DFT results

Crystal & Space group & Case & Functional & Result \\
\hline
Ba$_{4}$SrAu$_{5}$ & P4/mmm & Cd incorporated on the Au sublattice (site 1 of 3), 20% Cd doping & DFT-r2SCAN & a-axis lattice constant 3.987 Å; c-axis lattice parameter 20.11 Å; ⟨d⟩ from the doped site to its 8 NNs 3.629 Å; change in cell volume per atom 3.434 % \\
NaBa$_{2}$RuO$_{6}$ & Fm$\bar{3}$m & - & DFT-r2SCAN & D(E) averaged from about 0.2 eV below to about 0.2 eV above E$_{F}$ 0.458 states/eV per atom; spin polarization near the Fermi level 94.51 %; maximum spin magnetic moment on a single atom 0.611 μB \\
Fe$_{2}$Ge & I4/mmm & - & r2SCAN+rVV10 & net spin moment 1.76 μB per atom \\
Li$_{2}$InGaS$_{4}$ & I$\bar{4}$ & - & DFT-PBEsol & formation energy per atom -0.99 eV atom⁻¹ \\